With HSE06, we obtain for S-site P (next to 6 Mg) in MgPbSSe in P$\bar{6}$m2 (1 in 8) (remark: doubtful: it includes the strain energy of another functional's geometry) a substitutional energy of 2.7 eV.

Calculations on Sr-site La (18-fold site) in Sr$_3$Ag$_9$In$_2$ in C2/m (1 in 6) with r2SCAN+SOC (remark: doubtful: it includes the strain energy of another functional's geometry) yield a substitutional energy of 0.0 eV.